DFT results

We ran r²SCAN on SrPd4Sb2 [P42/mnm] and found that its shear modulus G is 35 GPa and its E is 94 GPa. When the Na-In-Bi compound Na$_3$InBi$_2$ [No. 14] is calculated with r2SCAN+rVV10, the shear modulus G is 12 GPa and the E is 32 GPa. When yttrium mercury sulfide (Y$_4$HgS$_2$) [No. 63] is calculated with r²SCAN, the shear modulus G is 38 GPa and the E is 98 GPa. We ran r²SCAN on the Th-Ni compound ThNi [No. 62] and found that its shear modulus G is 18 GPa and its E is 51 GPa. When the Na-Au-Sn compound NaAuSn [No. 62] is calculated with r²SCAN, the shear modulus G is 19 GPa and the E is 51 GPa. When PbPtTe [P213] is calculated with r2SCAN+rVV10, the shear modulus G is 45 GPa and the E is 117 GPa. When Ti4AlN2 [Cmcm] is calculated with r²SCAN, the shear modulus G is 119 GPa and the E is 294 GPa. We ran r2SCAN+rVV10 on gadolinium zinc aluminum germanide (GdZnAlGe$_2$) [No. 156] and found that its shear modulus G is 46 GPa and its E is 116 GPa. We ran r²SCAN on Sc2SbSe [Pnma] and found that its shear modulus G is 47 GPa and its E is 117 GPa. We ran GGA-PBEsol on Zr2As3Se [P4mm] and found that its shear modulus G is 63 GPa and its E is 160 GPa. When the K-Cu-Sn compound KCuSn$_3$ [No. 107] is calculated with r²SCAN, the shear modulus G is 19 GPa and the E is 50 GPa. When magnesium aluminium oxide (MgAl$_2$O$_4$) [No. 14] is calculated with r²SCAN, the shear modulus G is 44 GPa and the E is 117 GPa. Experiment gives MgAl2O4 (cubic, Fd-3m) a shear modulus of 108.5 GPa. Experiment gives MgAl2O4 (spinel, Fd-3m) a Young's modulus of 238 GPa (ceramic, 298 K).